First-principles data

[RPBE on rescaled PBEsol geometries] Ru (#194), adsorbed H* on the (0001) facet, stepped (01-19), unreconstructed, step type: A (close-packed, square microfacet), step sequence: alternating A/B, avg. terrace width: 10.5 Å, H line density: 1 per 8.1 Å of step (remark: not checked against measurements; the binding is too near zero to tell its sign): terrace-to-step segregation energy (lowest-energy site on each, positive for enrichment at steps) = 0.01 eV, change in step energy per unit length on moving H from the terrace to the step = -1 meV/Å, log10 enrichment factor of the preferred step site over the preferred terrace site from dilute-limit Boltzmann statistics at 25 °C = 0.2, log10 enrichment factor of the preferred step site over the preferred terrace site from dilute-limit Boltzmann statistics at 200 °C = 0.1, log10 enrichment factor of the preferred step site over the preferred terrace site from dilute-limit Boltzmann statistics at 400 °C = 0.1
[r²SCAN+rVV10 on rescaled PBEsol geometries] Cu (#225), silicon impurity atom on the (111) facet, close-packed B step (triangular riser) of the non-reconstructed (332) vicinal face, 11.7 Å terrace width, Si line density 1 per 7.6 Å of step (remark: not checked against measurements; sensitive to the k-mesh): terrace-to-step segregation energy (lowest-energy site on each, positive for enrichment at steps) = 0.06 eV, change in step energy per unit length on moving Si from the terrace to the step = -8 meV/Å, log10 enrichment factor of the preferred step site over the preferred terrace site from dilute-limit Boltzmann statistics at 25 °C = 1.0, log10 enrichment factor of the preferred step site over the preferred terrace site from dilute-limit Boltzmann statistics at 200 °C = 0.6, log10 enrichment factor of the preferred step site over the preferred terrace site from dilute-limit Boltzmann statistics at 400 °C = 0.5
[DFT (PBEsol)] Mo (#229), tin impurity atom on the (110) facet, non-reconstructed (5 4 -1) slab, steps ∥ [1-11], 11.5 Å terraces, 8.1 Å of step per Sn atom (remark: not checked against measurements): terrace-to-step segregation energy (lowest-energy site on each, positive for enrichment at steps) = 0.22 eV, change in step energy per unit length on moving Sn from the terrace to the step = -26 meV/Å, log10 enrichment factor of the preferred step site over the preferred terrace site from dilute-limit Boltzmann statistics at 25 °C = 3.6, log10 enrichment factor of the preferred step site over the preferred terrace site from dilute-limit Boltzmann statistics at 200 °C = 2.3, log10 enrichment factor of the preferred step site over the preferred terrace site from dilute-limit Boltzmann statistics at 400 °C = 1.6